H interstitial in amorphous In-La-O (In:La = 5:1), averaged over sites / HSE06 (relaxed in HSE06) + transition-state theory with r2SCAN prefactors (remark: a learned potential made the glass; not checked against measurements) / log10 of the lowest-barrier hop's rate per second (charge -1, H moves among the metals, at 100 °C): 5.3 / log10 of the lowest-barrier hop's rate per second (charge -1, H moves among the metals, at 250 °C): 7.5 / log10 of the lowest-barrier hop's rate per second (charge -1, H moves among the metals, at 400 °C): 8.7
F interstitial in amorphous Ga-Zn-O (Ga:Zn = 2:1), averaged over sites / HISS + transition-state theory with r2SCAN prefactors (remark: a learned potential made the glass; not checked against measurements; a lower hop is often missed; one hop doesn't show how mobile it is; leaves out hops that are too fast for the theory, which lowers the mean) / log10 of the lowest-barrier hop's rate per second (charge -1, F moves to another place, at 100 °C): 1.7 / log10 of the lowest-barrier hop's rate per second (charge -1, F moves to another place, at 250 °C): 4.8 / log10 of the lowest-barrier hop's rate per second (charge -1, F moves to another place, at 400 °C): 6.5
interstitial F in amorphous In-Zn oxide (In:Zn = 1:5), mean over sites / HSE06 (relaxed in HSE06) + transition-state theory with r2SCAN prefactors (remark: a learned potential made the glass; not checked against measurements; a lower hop is often missed; one hop doesn't show how mobile it is) / log10 of the lowest-barrier hop's rate per second (charge -1, F moves to another place, at 100 °C): 0.3 / log10 of the lowest-barrier hop's rate per second (charge -1, F moves to another place, at 250 °C): 4.1 / log10 of the lowest-barrier hop's rate per second (charge -1, F moves to another place, at 400 °C): 6.1
F_i in amorphous InGaZnO4 with a low mass density of 4.75 g/cm³, averaged over sites / HSE06 + transition-state theory with r2SCAN prefactors (remark: a learned potential made the glass; not checked against measurements; a lower hop is often missed; one hop doesn't show how mobile it is; leaves out hops that are too fast for the theory, which lowers the mean) / log10 of the lowest-barrier hop's rate per second (charge -1, F moves to another place, at 100 °C): 0.5 / log10 of the lowest-barrier hop's rate per second (charge -1, F moves to another place, at 250 °C): 4.0 / log10 of the lowest-barrier hop's rate per second (charge -1, F moves to another place, at 400 °C): 6.0
O interstitial in amorphous In-Zn-O (In:Zn = 2:1), averaged over sites / DD-PBE0 + transition-state theory with r2SCAN prefactors (remark: a learned potential made the glass; not checked against measurements; it may sooner change its charge at most sites; a lower hop is often missed) / log10 of the lowest-barrier hop's rate per second (charge 0, the O-O bond passes to another pair of O, at 100 °C): -5.7 / log10 of the lowest-barrier hop's rate per second (charge 0, the O-O bond passes to another pair of O, at 250 °C): -0.2 / log10 of the lowest-barrier hop's rate per second (charge 0, the O-O bond passes to another pair of O, at 400 °C): 2.8
H interstitial in amorphous In-Hf-O (In:Hf = 5:1), averaged over sites / HSE06 (relaxed in HSE06) + transition-state theory with r2SCAN prefactors (remark: a learned potential made the glass; not checked against measurements) / log10 of the lowest-barrier hop's rate per second (charge +1, the proton moves to another O, at 100 °C): 4.6 / log10 of the lowest-barrier hop's rate per second (charge +1, the proton moves to another O, at 250 °C): 7.0 / log10 of the lowest-barrier hop's rate per second (charge +1, the proton moves to another O, at 400 °C): 8.3
oxygen vacancy (V_O) in amorphous indium tungsten zinc oxide with In:W:Zn = 3:1:2, averaged over sites / DD-PBE0 + transition-state theory with r2SCAN prefactors (remark: a learned potential made the glass; not checked against measurements) / log10 of the lowest-barrier hop's rate per second (charge +2, the vacancy moves, at 100 °C): 4.8 / log10 of the lowest-barrier hop's rate per second (charge +2, the vacancy moves, at 250 °C): 7.2 / log10 of the lowest-barrier hop's rate per second (charge +2, the vacancy moves, at 400 °C): 8.5
H interstitial in amorphous In-Ge-O (In:Ge = 5:1), averaged over sites / HSE06 + transition-state theory with r2SCAN prefactors (remark: a learned potential made the glass; not checked against measurements; in r2SCAN it would probably ionise first at some sites) / log10 of the lowest-barrier hop's rate per second (charge -1, H moves among the metals, at 100 °C): 3.0 / log10 of the lowest-barrier hop's rate per second (charge -1, H moves among the metals, at 250 °C): 5.9 / log10 of the lowest-barrier hop's rate per second (charge -1, H moves among the metals, at 400 °C): 7.5
F on O's site in amorphous In-Ga-Zn oxide (In:Ga:Zn = 1:1:2), mean over sites / HISS + transition-state theory with r2SCAN prefactors (remark: a learned potential made the glass; not checked against measurements; a lower hop is often missed; one hop doesn't show how mobile it is) / log10 of the lowest-barrier hop's rate per second (charge +1, F moves to another place, at 100 °C): -10.0 / log10 of the lowest-barrier hop's rate per second (charge +1, F moves to another place, at 250 °C): -3.3 / log10 of the lowest-barrier hop's rate per second (charge +1, F moves to another place, at 400 °C): 0.4
(O2)_i in amorphous In–Ga–Zn–O (In:Ga:Zn = 4:1:1), averaged over void-adjacent sites / HSE06 (relaxed in HSE06) + transition-state theory with r2SCAN prefactors (remark: a learned potential made the glass; not checked against measurements; it may sooner change its charge at most sites; a lower hop is often missed; one hop doesn't show how mobile it is) / log10 of the lowest-barrier hop's rate per second (charge 0, O2 moves to another place, at 100 °C): -11.5 / log10 of the lowest-barrier hop's rate per second (charge 0, O2 moves to another place, at 250 °C): -4.7 / log10 of the lowest-barrier hop's rate per second (charge 0, O2 moves to another place, at 400 °C): -1.0
interstitial F in amorphous In-Ga-Zn oxide (In:Ga:Zn = 2:3:1), mean over sites / HISS + transition-state theory with r2SCAN prefactors (remark: a learned potential made the glass; not checked against measurements; a lower hop is often missed; one hop doesn't show how mobile it is) / log10 of the lowest-barrier hop's rate per second (charge -1, F moves to another place, at 100 °C): -2.5 / log10 of the lowest-barrier hop's rate per second (charge -1, F moves to another place, at 250 °C): 1.9 / log10 of the lowest-barrier hop's rate per second (charge -1, F moves to another place, at 400 °C): 4.3
interstitial H in amorphous In-Ti oxide (In:Ti = 5:1), mean over sites / HSE06 (relaxed in HSE06) + transition-state theory with r2SCAN prefactors (remark: a learned potential made the glass; not checked against measurements; in r2SCAN it would probably ionise first at some sites) / log10 of the lowest-barrier hop's rate per second (charge -1, H moves among the metals, at 100 °C): 3.7 / log10 of the lowest-barrier hop's rate per second (charge -1, H moves among the metals, at 250 °C): 6.4 / log10 of the lowest-barrier hop's rate per second (charge -1, H moves among the metals, at 400 °C): 7.9
oxygen vacancy in amorphous In–Sn–O (In:Sn = 5:1), averaged over sites / HSE06 (relaxed in HSE06) + transition-state theory with r2SCAN prefactors (remark: a learned potential made the glass; not checked against measurements) / log10 of the lowest-barrier hop's rate per second (charge +2, the vacancy moves, at 100 °C): 3.1 / log10 of the lowest-barrier hop's rate per second (charge +2, the vacancy moves, at 250 °C): 5.9 / log10 of the lowest-barrier hop's rate per second (charge +2, the vacancy moves, at 400 °C): 7.4
interstitial H in amorphous In-Mg oxide (In:Mg = 5:1), mean over sites / DD-PBE0 + transition-state theory with r2SCAN prefactors (remark: a learned potential made the glass; not checked against measurements; in r2SCAN it would probably ionise first at some sites; leaves out hops that are too fast for the theory, which lowers the mean) / log10 of the lowest-barrier hop's rate per second (charge -1, H moves among the metals, at 100 °C): 2.9 / log10 of the lowest-barrier hop's rate per second (charge -1, H moves among the metals, at 250 °C): 5.7 / log10 of the lowest-barrier hop's rate per second (charge -1, H moves among the metals, at 400 °C): 7.3
fluorine-on-oxygen substitutional defect in amorphous indium-gallium-zinc oxide (In:Ga:Zn molar ratio of 3:2:1), averaged over sites / DD-PBE0 + transition-state theory with r2SCAN prefactors (remark: a learned potential made the glass; not checked against measurements; a lower hop is often missed; one hop doesn't show how mobile it is) / log10 of the lowest-barrier hop's rate per second (charge +1, F moves to another place, at 100 °C): -7.2 / log10 of the lowest-barrier hop's rate per second (charge +1, F moves to another place, at 250 °C): -1.4 / log10 of the lowest-barrier hop's rate per second (charge +1, F moves to another place, at 400 °C): 1.8
O interstitial in amorphous In-Ga-Zn-O (In:Ga:Zn = 3:1:2), averaged over sites / r2SCAN + transition-state theory (remark: a learned potential made the glass; not checked against measurements; it may sooner change its charge at most sites; a lower hop is often missed) / log10 of the lowest-barrier hop's rate per second (charge 0, the O-O bond passes to another pair of O, at 100 °C): -0.1 / log10 of the lowest-barrier hop's rate per second (charge 0, the O-O bond passes to another pair of O, at 250 °C): 3.7 / log10 of the lowest-barrier hop's rate per second (charge 0, the O-O bond passes to another pair of O, at 400 °C): 5.8
oxygen vacancy (V_O) in amorphous indium hafnium zinc oxide with In:Hf:Zn = 3:1:2, averaged over sites / r2SCAN + transition-state theory (remark: a learned potential made the glass; not checked against measurements) / log10 of the lowest-barrier hop's rate per second (charge +2, the vacancy moves, at 100 °C): 5.6
interstitial H in amorphous In-Ga-Sn oxide (In:Ga:Sn = 1:1:1), mean over sites / HSE06 (relaxed in HSE06) + transition-state theory with r2SCAN prefactors (remark: a learned potential made the glass; not checked against measurements; in r2SCAN it would probably ionise first at some sites) / log10 of the lowest-barrier hop's rate per second (charge -1, H moves among the metals, at 100 °C): 4.2 / log10 of the lowest-barrier hop's rate per second (charge -1, H moves among the metals, at 250 °C): 6.8 / log10 of the lowest-barrier hop's rate per second (charge -1, H moves among the metals, at 400 °C): 8.3
interstitial O in amorphous In2O3, mean over sites / HSE06 + transition-state theory with r2SCAN prefactors (remark: a learned potential made the glass; not checked against measurements; it may sooner change its charge at most sites; a lower hop is often missed; leaves out hops that are too fast for the theory, which lowers the mean) / log10 of the lowest-barrier hop's rate per second (charge -2, the spare oxide ion moves on, at 100 °C): 0.8 / log10 of the lowest-barrier hop's rate per second (charge -2, the spare oxide ion moves on, at 250 °C): 4.3 / log10 of the lowest-barrier hop's rate per second (charge -2, the spare oxide ion moves on, at 400 °C): 6.2
(N2)_i in amorphous In–Ga–Zn–O (In:Ga:Zn = 1:3:2), averaged over void-adjacent sites / DD-PBE0 + transition-state theory with r2SCAN prefactors (remark: a learned potential made the glass; not checked against measurements; a lower hop is often missed; one hop doesn't show how mobile it is) / log10 of the lowest-barrier hop's rate per second (charge 0, N2 moves to another place, at 100 °C): -13.9 / log10 of the lowest-barrier hop's rate per second (charge 0, N2 moves to another place, at 250 °C): -6.3 / log10 of the lowest-barrier hop's rate per second (charge 0, N2 moves to another place, at 400 °C): -2.0
O vacancy capturing one H in amorphous In-W-O (In:W = 14:1), averaged over sites / HISS + transition-state theory with r2SCAN prefactors (remark: a learned potential made the glass; not checked against measurements; only 4 of 12 sites gave a value; in r2SCAN it would probably ionise first at some sites) / log10 of the lowest-barrier hop's rate per second (charge +1, the O about the H rearrange, at 100 °C): 5.4 / log10 of the lowest-barrier hop's rate per second (charge +1, the O about the H rearrange, at 250 °C): 7.6 / log10 of the lowest-barrier hop's rate per second (charge +1, the O about the H rearrange, at 400 °C): 8.8
an O vacancy in amorphous In-Sn oxide (In:Sn = 1:1), mean over sites / HSE06 + transition-state theory with r2SCAN prefactors (remark: a learned potential made the glass; not checked against measurements) / log10 of the lowest-barrier hop's rate per second (charge +2, the vacancy moves, at 100 °C): 4.4 / log10 of the lowest-barrier hop's rate per second (charge +2, the vacancy moves, at 250 °C): 6.9 / log10 of the lowest-barrier hop's rate per second (charge +2, the vacancy moves, at 400 °C): 8.2
molecule of N2 occupying an interstice in an amorphous oxide of In and Ga in the atomic ratio 1:1, averaged over void-adjacent sites / r2SCAN + transition-state theory (remark: a learned potential made the glass; not checked against measurements; a lower hop is often missed; one hop doesn't show how mobile it is) / log10 of the lowest-barrier hop's rate per second (charge 0, N2 moves to another place, at 100 °C): -15.4 / log10 of the lowest-barrier hop's rate per second (charge 0, N2 moves to another place, at 250 °C): -7.4 / log10 of the lowest-barrier hop's rate per second (charge 0, N2 moves to another place, at 400 °C): -3.0
H interstitial in amorphous In-Ga-Zn-O (In:Ga:Zn = 2:1:2), averaged over sites / HSE06 (relaxed in HSE06) + transition-state theory with r2SCAN prefactors (remark: a learned potential made the glass; not checked against measurements) / log10 of the lowest-barrier hop's rate per second (charge +1, the proton moves to another O, at 100 °C): 3.7